DFT results

[G₀W₀@r2SCAN (with r2SCAN's spin-orbit coupling added)] cubic perovskite PbHfO₃: calculated direct bandgap Eg,dir (G0W0 with SOC) = 3.32 eV, calculated Eg,dir − Eg (G0W0+SOC) = 0.00 eV
[G₀W₀@r2SCAN (with r2SCAN's spin-orbit coupling added)] alpha-Zn₂V₂O₇: calculated direct bandgap Eg,dir (G0W0 with SOC) = 4.95 eV, calculated Eg,dir − Eg (G0W0+SOC) = 0.10 eV
[G₀W₀@r2SCAN (with r2SCAN's spin-orbit coupling added)] rhombohedral ZnInAsSe (R3m): calculated direct bandgap Eg,dir (G0W0 with SOC) = 0.99 eV, calculated Eg,dir − Eg (G0W0+SOC) = 0.00 eV
[G₀W₀@r2SCAN (with r2SCAN's spin-orbit coupling added)] monoclinic Mg₂Ge₃O₈ (C2/m): calculated direct bandgap Eg,dir (G0W0 with SOC) = 6.62 eV, calculated Eg,dir − Eg (G0W0+SOC) = 0.29 eV